Computed values

According to rev-vdW-DF2, vanadium on Mo's site beside a vacancy of S in free-standing monolayer 2H-MoS2 (remark: such values missed their lab check) has a double acceptor level (-/2-) above E_v of 2.59 eV, a double acceptor level (-/2-) below E_c of -0.86 eV and a CTL (-1/-2) w.r.t. vacuum of -3.57 eV. At the r2SCAN with semicore states level, an O atom (bonded to 3 In and 1 Zn at 1.96 to 2.33 Å) in amorphous In-Ga-Zn oxide (In:Ga:Zn = 2:1:2) (defect-free, quenched sample 1) (remark: such values missed their lab check; a learned potential made the glass) shows a ¹⁷O quadrupole coupling C_Q (eQV_zz/h) of -2.13 MHz. According to RPBE on rescaled r2SCAN geometries, F at a vacancy trap on the N sublattice of Ti₂N (P4₂/mnm) (F neighboring 6 Ti, incl. N vacancy formation, μ_F from F₂(g), μ_N from pure N) (remark: not checked against measurements) has a heat of solution without zero-point correction of 0.97 eV and an energy of solution corrected for zero-point vibrations using r2SCAN frequencies of 1.01 eV. At the r2SCAN+rVV10 level, acetic acid adsorbed on bare β-Ga2O3(010) (coverage 0.73 per nm², intact) (remark: the surface is metastable, as it has a lower form; at best metastable, as a reacted form is lower in r2SCAN+rVV10; a bond of the surface opens) shows a shortest O(adsorbate)-Ga(surface) bond length of 1.86 angstrom, a shortest C(adsorbate)-O(surface) bond length of 1.47 angstrom, a shortest hydrogen-to-acceptor distance, O-H···O, with the H from the adsorbate of 1.50 angstrom, a largest change in C-O bond length on adsorption of 0.220 angstrom, a largest change in O-H bond length on adsorption of 0.043 angstrom and a maximum change in C–C bond length upon adsorption of 0.016 angstrom. At the ωB97M-V//PBE0-D3(BJ) level, the gas-phase reaction YCp2(SMe) → YCp2 + SMe (remark: not checked against measurements) shows a bond dissociation enthalpy (BDE) at 298 K of 387.4 kJ/mol, a Gibbs free energy of reaction at 298 K and 1 bar of 338 kJ/mol, a Gibbs free energy of reaction at 500 K and 1 bar of 302 kJ/mol and a Gibbs free energy of reaction at 700 K and 1 bar of 266 kJ/mol. At the ωB97X-D3(BJ) level, gaseous CuCp(C2H4)⁺ (doublet, cation of: (cyclopentadienyl)(ethylene)copper) shows a minimum Cu–C distance between central atom and ligand of 2.103 angstrom, a maximum Cu–C distance (central atom to ligand) of 2.265 angstrom and a C2H4-Cu-Cp angle of 179 degrees. At the rev-vdW-DF2 level, OH on the mixed aluminum/iridium-terminated IrAl (110) surface (remark: this method missed its lab check) shows a reaction energy of formation from gaseous H₂O and gaseous H₂ of -0.59 eV. At the r2SCAN meta-GGA level, GaN (wurtzite), Zn content 6.25% and Mo content 2.08% of cation sites (fully relaxed Ga₄₄Zn₃MoN₄₈ supercell, one special quasi-random structure) (remark: not checked against measurements) shows a piezoelectrically stiffened longitudinal sound velocity along the c axis of 7.84 km/s.